Computed values

With HSE06-D3(BJ)//r2SCAN+rVV10, we obtain for the reaction Al(NH2)* + 2 F* → Al vacancy + AlF2(NH2)(g) at a top Al atom (originally bonded to 6 F) on sixfold-coordinated site on the α-AlF$_3$ (01$\bar{1}$2) surface (1.92 nm² slab cell) (remark: not checked against measurements) an energy change on desorption of the etch product of 5.72 eV.
Calculations on the reaction Al(NH2)* + 2 F* → Al vacancy + AlF2(NH2)(g) at a top Al atom (originally bonded to 3 O and 3 F) on fluorinated α-Al2O3(0001), with 15.3 F per nm² (1.37 nm² cell) with ωB97M-V//r2SCAN+rVV10 (remark: not checked against measurements) yield an energy change on desorption of the etch product of 4.77 eV.
With HSE06-D3(BJ)//r2SCAN+rVV10, we obtain for the reaction Sn(HCOO)2* + 2 F* → Sn vacancy + SnF2(HCOO)2(g) at a top Sn atom (originally bonded to 6 F) on SnF$_4$ (001) surface (1.65 nm² slab cell) (remark: not checked against measurements) an energy change on desorption of the etch product of 3.34 eV.
With ωB97M-V//r2SCAN+rVV10, we obtain for the reaction Zr(OiPr)4* → Zr(OiPr)4(g) at the added Zr atom (originally bonded to 6 F) on β-ZrF$_4$(100) with one added ZrF$_4$ unit (1.54 nm² slab cell) (remark: not checked against measurements; a state may be metastable) an energy change on desorption of the etch product of 3.42 eV.
With ωB97M-V//r2SCAN+rVV10, we obtain for the reaction Sc(N2H4)2* + 3 F* → Sc vacancy + ScF3(N2H4)2(g) at a top Sc atom (originally bonded to 5 F) on ScF$_3$(100) (5-fold-coordinated site) (1.62 nm² slab cell) (remark: not checked against measurements; a state may be metastable; includes a rearrangement of the surface; the vacancy's form may be peculiar to r2SCAN+rVV10) an energy change on desorption of the etch product of 5.99 eV.